First-principles data

According to r²SCAN, diffusion of the B interstitial or interstitialcy along the Σ5 (210)[001] symmetric tilt grain boundary in diamond-cubic Si (charge 0) (remark: not checked against measurements) has a migration energy along [001] of 1.06 eV, a migration energy along [1-20] of 1.09 eV, a lowest-direction migration energy relative to bulk of 0.79 eV and a migration barrier in the easiest direction minus the bulk's, plus the segregation energy of -0.38 eV.
According to ωB97X-D3(BJ), the product complex (PC) for the ligand exchange GaF$_3$(g) + AlI$_3$(g) → GaF$_2$I(g) + AlFI$_2$(g) (spin multiplicity 1) has an Al–F separation for the bond created by the reaction of 1.65 angstrom and an Al–F Mayer BO (bond made in the reaction) of 1.15.
At the LDA level, Ca-Hf co-doped wurtzite Al$_{0.67}$Sc$_{0.33}$N with 8.33% Ca and 8.33% Hf on the cation sites (zero stress, single Al$_{24}$Sc$_{16}$Hf$_4$Ca$_4$N$_{48}$ SQS, monodomain state) (remark: the same calculation in r2SCAN+rVV10 missed its lab check; uncertain, as one strain is very soft) shows a piezoelectric strain coefficient d$_{31}$ of -108.7 pm/V and a piezoelectric strain coefficient d$_{15}$ of -1.3 pm/V.
According to DD-RSH-CAM, an Ar interstitial defect (Ar$_\text{i}$) in B1 MgO (remark: the guest may have taken a host atom's site) has a nearest-neighbor Ar-Mg distance (charge state +3) of 2.34 angstrom and a nearest-neighbor Ar-Mg distance (charge state +2) of 2.32 angstrom.
At the r2SCAN+rVV10 level, the reaction Si-CH3 + HF → Si-F + CH4 of one molecule with one Si-CH3 bond in a-SiCN:H with 39 at.% H (modeled as Si$_{36}$N$_{22}$C$_{28}$H$_{54}$) (for a single Si–C bond of 1.87 Å chosen as representative, the attacked Si having 1 H and 3 C nearest neighbours and the leaving C having 3 H and 1 Si, at 105°, 113° and 114° to the bond) (remark: the glass is a bond-switching model) shows a zero-point vibrational energy correction for the pre-reactive complex with respect to the separated molecule and glass of 0.07 eV, a zero-point energy (ZPE) contribution to the transition state energy, referenced to the isolated molecule and the empty glass of -0.02 eV and a ZPE correction to the reaction energy (relative to the free gas and the empty glass, by-product removed to the gas phase) of 0.03 eV.
At the ωB97M-V//ωB97X-D3(BJ) level, the gas-phase dissociative ionization e⁻ + Ru(acac)(CO) → Ru(CO)⁺ + acac + 2 e⁻ (acac: acetylacetonato) (remark: not checked against measurements) shows a thermodynamic threshold energy at 0 K of 11.21 eV.
According to r2SCAN + transition-state theory with r2SCAN vibrations, the Al vacancy on Al/Mo-terminated A15 Mo3Al(100) (bulk-terminated, minimum-surface-energy termination) (remark: this method missed its lab check on pure metals' adatoms; a lower path may exist; may include the magnetism of the slab's underside; uses lower magnetic states in which it wasn't relaxed; this ideal face wouldn't be stable in equilibrium) has a decimal logarithm of the defect diffusivity D$_{def}$ in cm²/s at 300 °C for the faster of two mutually perpendicular directions in the surface plane of -19.2, a common logarithm of the thickness–diffusivity product δD (cm³/s) for surface mass transport at 100 °C, stoichiometric crystal, faster of two perpendicular surface directions of -68.4, a common logarithm of the thickness–diffusivity product δD (cm³/s) for surface mass transport at 300 °C, stoichiometric crystal, faster of two perpendicular surface directions of -46.9 and a common logarithm of the thickness–diffusivity product δD (cm³/s) for surface mass transport at 400 °C, stoichiometric crystal, faster of two perpendicular surface directions of -41.0.
At the r²SCAN level, F on O's site next to N on O's site in wurtzite ZnO (space group P63mc) (charge 0) (remark: such values missed their lab check) shows an initial-state E$_B$(defective) − E$_B$(pristine) for O 1s, averaged over 2 atoms 2.8 Å from the defect center of -0.01 eV, a defect-induced change in the 1s binding energy of one oxygen atom 3.9 Å from the center of the defect (initial-state model, relative to the perfect crystal) of 0.14 eV, a defect-induced change in the 1s binding energy of one oxygen atom 4.3 Å from the center of the defect (initial-state model, relative to the perfect crystal) of 0.19 eV and an initial-state E$_B$(defective) − E$_B$(pristine) for O 1s, averaged over 2 atoms 4.6 Å from the defect center of 0.19 eV.